First-principles data

| Crystal | Space group | Case | Functional | Remark | Result |
|---|---|---|---|---|---|
| Au | Fm-3m, no. 225 | Li(Au) defect | r2SCAN | - | q_Bader(Li) 0.88 e; Li magnetic moment 0 μ_B; shortest lithium-gold distance 2.87 Å |
| Li at an Ni site in a-Ni50Ta50 | - | mean across local environments, one per site | r2SCAN | a learned potential made the glass | QTAIM charge of Li 0.81 e; atoms-in-molecules (AIM) volume of Li 2.7 Å3; μ(Li) 0 μ_B; separation of the lithium atom from its closest neighbor 2.29 Å |